Formula, Case, Method, Remark, Result
a-SiO2 slab carrying 1.4 free OH per nm² of surface, "etch step (*O)2Si(OH)2 + H2O(g) → (*O)Si(OH)3 + *OH (H2O breaking the Si-O back bond; once the site has reacted with 1 H2O), at the Si that starts bonded to O at 1.61, O at 1.62, O at 1.63 and O at 1.63 Å, whose 1.63 Å bond breaks, 1.45 nm² cell", r2SCAN+rVV10, "not checked against measurements; one patch of a glass that a learned potential made; one site of one small amorphous model; the surface is metastable, as it has a lower form", reactant adsorption energy (negative if bound) -0.68 eV; E(product) − E(separated reactants) -0.26 eV; reaction energy ΔE at the best site identified (product minus isolated reactants) -0.42 eV
clean Ge(001)-2×1, "reaction H2S(g) → SH* + H* (dissociative adsorption) at neighbouring atoms of two dimers in one row (bare Ge and bare Ge), 2.56 nm² cell", HSE06-D3(BJ)//r2SCAN+rVV10, not checked against measurements, adsorption energy before reaction (negative if bound) -0.83 eV; energy of the product relative to the separated reactants -1.49 eV
"β-Si3N4 (0001) surface with NH2 and NH densities of 6.0 and 6.0 nm⁻², respectively", "reaction N-H* + CoCp(CO)2 → N-Co(CO)2* + CpH (first ligand exchange), 1.50 nm² cell", RPBE//r2SCAN+rVV10, not checked against measurements, "adsorption energy before reaction (negative if bound) 0.24 eV; ΔE_rxn from the separated reactants to the separated products 1.62 eV; reaction energy at the most stable site found, from separated reactants to separated products 1.86 eV; reaction energy to the adsorbed product state, referenced to the separated reactants, before desorption 2.26 eV; E_des (product) -0.64 eV"
anatase TiO2(001) hydroxylated to 4.7 terminal OH per nm², "etch step *Ti + *OH + HI(g) → *Ti-I + H2O(g) (HI turning OH into H2O), 1.28 nm² cell", r2SCAN+rVV10, not checked against measurements, "adsorption energy before reaction (negative if bound) -0.38 eV; ΔE_rxn (separated reactants → separated products) 1.00 eV; reaction energy from the separated reactants to the separated products, at the best site found 0.05 eV; reaction energy to the adsorbed products, referenced to the separated reactants, excluding desorption -0.76 eV"
Si(100)-2×1 slab with the dangling bond of every dimer atom saturated by one H, "reaction Si-H* + PO(OMe)3 → Si-PO(OMe)2* + MeOH (ligand exchange on a hydrogen-ended surface), 1.18 nm² cell", HSE06-D3(BJ)//r2SCAN+rVV10, not checked against measurements, reactant adsorption energy (negative if bound) -0.58 eV; ΔE_rxn (separated reactants → separated products) 0.12 eV; ΔE_rxn from separated reactants to products still adsorbed on the surface -0.11 eV; energy cost of releasing the product molecule from the surface into the gas phase 0.23 eV
otherwise unpassivated InSb(110) surface, "reaction AsH3(g) + CH3* → AsH2* + CH4(g) (exchange with a surface group; the molecule's H atom bonds to the surface group's C atom, and the rest of the molecule stays on the surface) at a surface In atom, a neighbouring Sb bears H, 1.80 nm² cell", HSE06-D3(BJ)//r2SCAN+rVV10, not checked against measurements, "adsorption energy before reaction (negative if bound) -0.76 eV; ΔE_rxn from the separated reactants to the separated products -1.03 eV; reaction energy to the adsorbed product state, referenced to the separated reactants, before desorption -1.30 eV; E_des (product) 0.27 eV"
adsorbate-free AlAs(001)-c(4×4)β, "reaction H2S(g) → SH* + H* (dissociative adsorption) at the two atoms of one dimer (bare As and bare As), the dimer is the middle one of its block, 1.28 nm² cell", HSE06-D3(BJ)//r2SCAN+rVV10, not checked against measurements, reactant adsorption energy (negative if bound) -0.28 eV; energy of reaction from isolated reactants to product 0.79 eV
clean InN(0001)-(2×2) with In adatoms, "reaction PH3(g) → PH2* + H* (dissociative adsorption; PH2 goes to the In rest atom and H to the In adatom) at an adatom and the nearest rest atom (bare In and bare In), 1.30 nm² cell", HSE06-D3(BJ)//r2SCAN+rVV10, not checked against measurements; its electronic state is in doubt; the surface has already gained unpaired spins, adsorption energy before reaction (negative if bound) -1.17 eV